Formula	Space group	System	Functional	Remark	Result
Zn2SnCdTe4	I-4	-	HISS+SOC	-	calculated minimum vertical band gap 1.807 eV
C15b Ni4LaMg	-	Zn_Mg, 1 in every 4 substituted	DFT-r2SCAN	-	lattice parameter along the a axis 7.056 Å; avg. dopant–NN distance (16 neighbors) 2.947 Å; per-atom volume change ΔV/V0 -0.815 %
Ga2Ge2O7 (010) surface	C2/m	film thickness 4.3 Å	HSE12	-	calculated energy gap 4.30 eV
scheelite-type scandium orthovanadate	-	Pt_V, 1 in every 4 substituted	SCAN+rVV10	-	total magnetic moment per cell 1 μB; highest spin magnetic moment among all atomic sites 0.423 μB
NbTl2CsTe4 (100) surface	I-42m	film thickness 12.3 Å	HISS	-	electron affinity χ 3.77 eV
scrutinyite-type tin(IV) oxide	-	Be_Sn, 1 in every 8 substituted	DFT-PBEsol	-	energy of substitution 3.57 eV
Al2Ni2CoTi (010) surface	Cmmm	film thickness 12.4 Å	EAM (force field)	-	surface energy γ 1.08 J/m^2
Ru3Cr (001) surface	Pmmn	film thickness 13.8 Å	mBEEF	doubtful: it includes the strain energy of another functional's geometry	surface energy γ 2.56 J/m^2
Zr3CAs	Cmcm	(110) surface, 10.0 Å film	DFT-r2SCAN	-	calculated energy gap 0.00 eV
Hf2TiN2	C2/m	(001) surface, 16.9 Å film	DFT-PBEsol	-	density of states within about 0.2 eV of the Fermi energy 0.537 states/eV per atom
BiTeO3I	P21/c	-	r2SCAN+D3(BJ)	-	lattice parameter along the a axis 9.101 Å; b-axis lattice constant 7.097 Å; c 8.031 Å; conventional-cell β 104.1 deg
ZrFeNi3Pd	R3m	-	r2SCAN-L	doubtful: it includes the strain energy of another functional's geometry	enthalpy of mixing ΔH_mix from the F-43m end members ZrFeNi4 and ZrFePd4 -0.432 meV atom⁻¹